DFT results

Cl on O's site in amorphous InGaZnO4 of low density (5.24 g/cm³) (at an O site originally bonded to Zn at 1.99 Å, Zn at 2.00 Å, In at 2.05 Å, In at 2.16 Å) was studied in HSE06 hybrid DFT (remark: a learned potential made the glass; not checked against measurements; one site in one model; includes a lasting rearrangement of the glass), where its V_O filling energy per ½Cl₂ (charge 0 vacant, +1 occupied, ε_F at the CBM, negative if energy is released) equals -1.88 eV and its V_O filling energy per ½Cl₂ (charge +2 vacant, +1 occupied, ε_F at the CBM, negative if energy is released) equals -2.34 eV.